{"formula": "MgAgZn2", "sg": "I-4m2", "xc": "PET-OMat-S (machine-learned potential)", "bulk modulus [GPa]": 65}
{"formula": "kesterite-type Li2CuPS4", "xc": "PET-OMAD-S (machine-learned potential)", "bulk modulus [GPa]": 47}
{"formula": "BaCaLi2P2", "sg": "P-3m1", "xc": "GGA-PBEsol", "bulk modulus [GPa]": 48}
{"formula": "MoNi2", "sg": "P6/mmm", "xc": "GGA-PBEsol", "bulk modulus [GPa]": 262}
{"formula": "Sr2IrRhN2", "sg": "Pmmm", "xc": "GGA-PBEsol", "bulk modulus [GPa]": 114}
{"formula": "ZnSiO3", "sg": "Amm2", "xc": "MACE-MPA-0+D3(BJ) (machine-learned potential)", "bulk modulus [GPa]": 104, "experimental value": "ZnSiO3 (high-pressure P21/c clinopyroxene): bulk modulus 68 GPa (high-pressure phase, K0 referred to zero pressure)"}
{"formula": "Ca2In4S5O3", "sg": "Cm", "xc": "SevenNet-0+D3(BJ) (machine-learned potential)", "bulk modulus [GPa]": 74}
{"formula": "Li4BaP2", "sg": "R-3m", "xc": "SevenNet-0+D3(BJ) (machine-learned potential)", "bulk modulus [GPa]": 37}
{"formula": "Sc3AsS2Se4", "sg": "Cm", "xc": "rVV10", "bulk modulus [GPa]": 40}
{"formula": "ordered Cd0.75Hg0.25S0.5Te0.5", "sg": "P3m1", "xc": "N12", "bulk modulus [GPa]": 45}
{"formula": "HgPbCl6", "sg": "R-3", "xc": "optB88-vdW", "bulk modulus [GPa]": 29}
{"formula": "KGeBi", "sg": "R3m", "xc": "PET-OMat-S (machine-learned potential)", "bulk modulus [GPa]": 21}
{"formula": "ordered CdS0.25Se0.25Te0.5", "sg": "Amm2", "xc": "Stillinger-Weber (force field)", "bulk modulus [GPa]": 48}
{"formula": "Li2CdGeS2Se2", "sg": "C2", "xc": "GGA-PBEsol", "bulk modulus [GPa]": 40}
{"formula": "TiWMo2Si8", "sg": "Pmmm", "xc": "GGA-PBEsol", "bulk modulus [GPa]": 202}
{"formula": "ordered Zn0.5Cd0.5S0.25Se0.5Te0.25", "sg": "Amm2", "xc": "LDA", "bulk modulus [GPa]": 61}
{"formula": "Y3AlN", "sg": "Pm-3m", "xc": "r²SCAN", "bulk modulus [GPa]": 94}
{"formula": "BaPdP", "sg": "P6_3/mmc", "xc": "WC", "bulk modulus [GPa]": 79}
{"formula": "HfZrGe2Sb2", "sg": "Imma", "xc": "GGA-PBEsol", "bulk modulus [GPa]": 110}
{"formula": "InB3N4", "sg": "P-43m", "xc": "GGA-PBEsol", "bulk modulus [GPa]": 277}
{"formula": "Sb5AsP6", "sg": "P31m", "xc": "rVV10", "bulk modulus [GPa]": 25}
{"formula": "BaY2ZnSe5", "sg": "I4/mcm", "xc": "GGA-PBEsol", "bulk modulus [GPa]": 60}
{"formula": "ordered Cd0.25Hg0.75S0.75Se0.25", "sg": "R3m", "xc": "PET-OMAD-S (machine-learned potential)", "bulk modulus [GPa]": 56}
{"formula": "V2Pt3", "sg": "I4/mmm", "xc": "GGA-PBEsol", "bulk modulus [GPa]": 269}
{"formula": "In8NP7", "sg": "P-4m2", "xc": "GGA-PBEsol", "bulk modulus [GPa]": 71}
{"formula": "W4Cu", "sg": "I4/m", "xc": "EAM (force field)", "bulk modulus [GPa]": 229}
{"formula": "Mg2In", "sg": "Immm", "xc": "r²SCAN", "bulk modulus [GPa]": 45}
{"formula": "MgHg2Zn2Se5", "sg": "I-4m2", "xc": "GGA-PBEsol", "bulk modulus [GPa]": 55}
{"formula": "PbSi6C7", "sg": "R3m", "xc": "GGA-PBEsol", "bulk modulus [GPa]": 197}
{"formula": "La2CaSnO6", "sg": "R-3", "xc": "PET-OMAD-S (machine-learned potential)", "bulk modulus [GPa]": 116}
{"formula": "La4AuGa", "sg": "P4/mmm", "xc": "MACE-MPA-0 (machine-learned potential)", "bulk modulus [GPa]": 38}
{"formula": "ordered SbSeI0.75Cl0.25", "sg": "Cm", "xc": "rVV10", "bulk modulus [GPa]": 25}